| formula | symmetry | system | functional | result |
|---|---|---|---|---|
| Na6BiS2 | P-3m1, no. 164 | - | r²SCAN+rVV10 | density 2.92 g/cm³; energy above competing phases 83 meV/atom; cohesive energy 2.64 eV/atom; states at Fermi level 0.20 per eV per atom |
| NiAs-type NiBi | P63/mmc | - | DFT (r2SCAN) | density 11.56 g/cm³; cohesive energy 3.44 eV/atom; states at Fermi level 0.63 per eV per atom |
| HfPt6Sn | R-3m, no. 166 | - | DFT (r2SCAN) | density 18.79 g/cm³; energy above competing phases 7 meV/atom; cohesive energy 6.24 eV/atom; states at Fermi level 0.22 per eV per atom |
| Cs3B11CH2 | I4mm, no. 107 | - | r²SCAN+rVV10 | density 3.94 g/cm³; energy above competing phases 56 meV/atom; cohesive energy 5.09 eV/atom |
| Cd3Te2Cl2 | C2/c, no. 15 | - | r²SCAN+rVV10 | density 5.23 g/cm³; energy above competing phases 30 meV/atom; cohesive energy 2.52 eV/atom |
| Ta2MoO6 | C2/m | - | r²SCAN+U | density 7.66 g/cm³ |
| Ag2InO2 | R-3m, no. 166 | - | DFT (r2SCAN) | density 8.45 g/cm³; energy above competing phases 79 meV/atom; cohesive energy 3.68 eV/atom; states at Fermi level 0.09 per eV per atom |
| RbMnZnAs2 | I-4m2, no. 119 | - | DFT (r2SCAN) | density 4.80 g/cm³; energy above competing phases -16 meV/atom; cohesive energy 2.79 eV/atom; states at Fermi level 0.29 per eV per atom |
| ReIr2 | Cmcm | - | DFT (r2SCAN) | density 22.16 g/cm³; energy above competing phases -23 meV/atom; cohesive energy 7.51 eV/atom; states at Fermi level 0.51 per eV per atom |
| Sr2PtH2 | Pnma | no spin | DFT (r2SCAN) | density 5.97 g/cm³; cohesive energy 3.40 eV/atom |
| RhZr2N2Se2 | R-3m, no. 166 | - | DFT (r2SCAN) | density 7.05 g/cm³; energy above competing phases 115 meV/atom; cohesive energy 5.85 eV/atom; states at Fermi level 0.34 per eV per atom |
| NaLi2Ti2Ga3 | P4/nmm, no. 129 | no spin | r²SCAN+rVV10 | density 3.71 g/cm³; cohesive energy 3.26 eV/atom; states at Fermi level 0.437 per eV per atom |